When trigonal HgZnSSe [P3m1] (biaxially strained by -3.6% in the (10-10) plane) is calculated with MACE-MPA-0 (machine-learned potential), the E(ε) − E(0) is 17.49 meV atom⁻¹ and the direction-averaged in-plane stress σ<sub>ip</sub> (positive for tension) is -3.090 GPa.
We ran PET-MAD-S 1.6 (machine-learned potential) on tetragonal YSc<sub>4</sub>N<sub>5</sub> [I4/m] (biaxially strained by +1% in the (110) plane) and found that its E(ε) − E(0) is 2.914 meV atom⁻¹ and its direction-averaged in-plane stress σ<sub>ip</sub> (positive for tension) is 3.908 GPa.
When trigonal TiSiC<sub>2</sub> [P3m1] ((0001)-plane biaxial strain: +2.4%, cell clamped out of plane) is calculated with PET-OMAD-S (machine-learned potential), the E(ε) − E(0) is 16.75 meV atom⁻¹ and the direction-averaged in-plane stress σ<sub>ip</sub> (positive for tension) is 9.298 GPa.
We ran GFN1-xTB (tight binding) on Ge3Si [Cm] (+6.75% shear strain between [001] and [010]) and found that its E(ε) − E(0) is 14.81 meV atom⁻¹ and its shear stress is 2.910 GPa.
We ran rigid-ion Morse (force field) on orthorhombic Sn<sub>2</sub>GeSiO<sub>8</sub> [Pmmm] ([010]–[100] shear strain: +3%) and found that its E(ε) − E(0) is 4.641 meV atom⁻¹ and its shear stress is 4.762 GPa.
We ran PET-MAD-S 1.6 (machine-learned potential) on trigonal Sn<sub>4</sub>C<sub>3</sub>Ge [P3m1] (biaxially strained by -0.75% in the (11-20) plane) and found that its E(ε) − E(0) is 1.338 meV atom⁻¹ and its direction-averaged in-plane stress σ<sub>ip</sub> (positive for tension) is -1.546 GPa.
We ran rigid-ion Morse (force field) on hexagonal GeSiO<sub>4</sub> [P6<sub>3</sub>] (biaxially strained by -3% in the (0001) plane) (remark: doubtful) and found that its E(ε) − E(0) is 10.51 meV atom⁻¹ and its direction-averaged in-plane stress σ<sub>ip</sub> (positive for tension) is -1.986 GPa.
When w-boron nitride [P6<sub>3</sub>mc] (uniaxial [11-20] strain of -0.8%) is calculated with PET-OMAD-S (machine-learned potential), the E(ε) − E(0) is 0.990 meV atom⁻¹ and the σ<sub>uniaxial</sub> (tensile > 0) is -6.813 GPa.
We ran PET-OMat-S (machine-learned potential) on tetragonal AlSiGeTaO<sub>8</sub> [I-4m2] ((001)-plane biaxial strain: +1%, cell clamped out of plane) and found that its E(ε) − E(0) is 3.215 meV atom⁻¹ and its direction-averaged in-plane stress σ<sub>ip</sub> (positive for tension) is 4.842 GPa.
We ran vdW-DF on MgBi2TiO6 [R-3] (+3% biaxial strain in the (0001) plane) and found that its E(ε) − E(0) is 17.46 meV atom⁻¹ and its direction-averaged in-plane stress σ<sub>ip</sub> (positive for tension) is 6.653 GPa.
We ran rigid-ion Morse (force field) on rhombohedral Mg<sub>4</sub>Zn<sub>3</sub>O<sub>7</sub> [R-3m] (biaxially strained by -1.2% in the (0001) plane) and found that its E(ε) − E(0) is 3.162 meV atom⁻¹ and its direction-averaged in-plane stress σ<sub>ip</sub> (positive for tension) is -4.623 GPa.
When tetragonal Cd<sub>3</sub>STe<sub>2</sub> [I-4m2] (biaxially strained by +1% in the (100) plane) is calculated with r²SCAN, the E(ε) − E(0) is 1.185 meV atom⁻¹ and the direction-averaged in-plane stress σ<sub>ip</sub> (positive for tension) is 0.720 GPa.
When cristobalite-like GeSe2 [I-42d] (-1.6% uniaxial strain along [100]) is calculated with r²SCAN (remark: doubtful: it includes the strain energy of another functional's geometry), the E(ε) − E(0) is 2.181 meV atom⁻¹.
When an atomically thin sheet of PbSnO<sub>2</sub> (uniaxially strained in-plane by +2%, normal to a shortest lattice vector) is calculated with MACE-MPA-0 (machine-learned potential), the E(ε) − E(0) is 0.484 meV atom⁻¹ and the uniaxial stress (tension positive) is 0.178 N/m.
When orthorhombic FePtNi<sub>2</sub> [Pmm2] (uniaxial [100] strain of -0.75%) is calculated with EAM (force field), the E(ε) − E(0) is 0.202 meV atom⁻¹ and the σ<sub>uniaxial</sub> (tensile > 0) is -0.676 GPa.
When tetragonal La<sub>2</sub>NiAl<sub>8</sub> [P4/mmm] ([001]–[110] shear strain: +1.12%) is calculated with SevenNet-0 (machine-learned potential), the E(ε) − E(0) is 7.858 meV atom⁻¹ and the shear stress is 0.350 GPa.
When monoclinic Au<sub>2</sub>AsPO<sub>8</sub> [C2] (biaxially strained by +0.5% in the (001) plane) is calculated with GGA-PBE, the E(ε) − E(0) is 0.018 meV atom⁻¹ and the direction-averaged in-plane stress σ<sub>ip</sub> (positive for tension) is 0.257 GPa.
We ran SevenNet-0 (machine-learned potential) on monoclinic HfWO<sub>5</sub> [Pm] (biaxially strained by -1.5% in the (100) plane) and found that its E(ε) − E(0) is 3.480 meV atom⁻¹ and its direction-averaged in-plane stress σ<sub>ip</sub> (positive for tension) is -2.882 GPa.
We ran GGA-PBEsol on orthorhombic MnFePtNi [Pmmm] ((010)-plane biaxial strain: +3%, cell clamped out of plane) (remark: not the ground state; doubtful) and found that its E(ε) − E(0) is 25.92 meV atom⁻¹.
When monoclinic HfTiI<sub>8</sub> [P2] (uniaxial [010] strain of +0.5%) is calculated with PBE+D3(BJ), the E(ε) − E(0) is 0.027 meV atom⁻¹ and the σ<sub>uniaxial</sub> (tensile > 0) is 0.086 GPa.
We ran PET-OMat-S (machine-learned potential) on orthorhombic TaWCN [Pmm2] (uniaxial [001] strain of +3%) and found that its E(ε) − E(0) is 16.73 meV atom⁻¹ and its σ<sub>uniaxial</sub> (tensile > 0) is 16.22 GPa.
We ran LDA on trigonal lanthanum yttrium sulfide [P3m1] (uniaxial [11-20] strain of +1%) and found that its E(ε) − E(0) is 0.216 meV atom⁻¹ and its σ<sub>uniaxial</sub> (tensile > 0) is 0.305 GPa.
We ran GGA-PBE on Ge7Si3 [R3m] (+0.5% biaxial strain in the (11-20) plane) and found that its E(ε) − E(0) is 0.429 meV atom⁻¹ and its direction-averaged in-plane stress σ<sub>ip</sub> (positive for tension) is 0.802 GPa.
We ran MACE-MPA-0 (machine-learned potential) on L12 Fe<sub>3</sub>Pt [Pm-3m] (biaxially strained by +2.4% in the (001) plane) and found that its E(ε) − E(0) is 1.923 meV atom⁻¹ and its direction-averaged in-plane stress σ<sub>ip</sub> (positive for tension) is 0.848 GPa.
When rhombohedral Pb<sub>2</sub>SSe [R-3m] (biaxially strained by +1% in the (0001) plane) is calculated with GGA-PBEsol, the E(ε) − E(0) is 1.228 meV atom⁻¹ and the direction-averaged in-plane stress σ<sub>ip</sub> (positive for tension) is 0.763 GPa.
We ran MACE-MPA-0 (machine-learned potential) on La3GdPt4Bi4 [P-43m] (+1.5% uniaxial strain along [001]) and found that its E(ε) − E(0) is 1.742 meV atom⁻¹ and its σ<sub>uniaxial</sub> (tensile > 0) is 1.312 GPa.
We ran PET-MAD-S 1.6 (machine-learned potential) on rhombohedral LaYAl<sub>2</sub>O<sub>6</sub> [R32] (uniaxial [0001] strain of -2%) and found that its E(ε) − E(0) is 4.877 meV atom⁻¹ and its σ<sub>uniaxial</sub> (tensile > 0) is -7.468 GPa.
We ran PET-OMat-S (machine-learned potential) on trigonal ZnCdHg<sub>2</sub>S<sub>2</sub>Te<sub>2</sub> [P3m1] ((0001)-plane biaxial strain: +2%, cell clamped out of plane) and found that its E(ε) − E(0) is 6.645 meV atom⁻¹ and its direction-averaged in-plane stress σ<sub>ip</sub> (positive for tension) is 1.700 GPa.
We ran SevenNet-l3i5 (machine-learned potential) on tetragonal Zn<sub>3</sub>SeTe<sub>2</sub> [I-4m2] (uniaxial [001] strain of -1.2%) and found that its E(ε) − E(0) is 0.371 meV atom⁻¹ and its σ<sub>uniaxial</sub> (tensile > 0) is -0.356 GPa.
When trigonal Cd<sub>2</sub>ZnSeTe<sub>2</sub> [P3m1] ((0001)-plane biaxial strain: +1.5%, cell clamped out of plane) is calculated with PET-OMAD-S (machine-learned potential), the E(ε) − E(0) is 4.284 meV atom⁻¹ and the direction-averaged in-plane stress σ<sub>ip</sub> (positive for tension) is 1.476 GPa.
When tetragonal MgAg<sub>2</sub>GeTe<sub>4</sub> [I-4] ((001)-plane biaxial strain: -2.4%, cell clamped out of plane) is calculated with GGA-PBEsol, the E(ε) − E(0) is 11.67 meV atom⁻¹ and the direction-averaged in-plane stress σ<sub>ip</sub> (positive for tension) is -2.590 GPa.
We ran GGA-PBEsol on monoclinic yttrium niobate (uniaxial [100] strain of -1.6%) and found that its E(ε) − E(0) is 1.701 meV atom⁻¹ and its σ<sub>uniaxial</sub> (tensile > 0) is -2.821 GPa.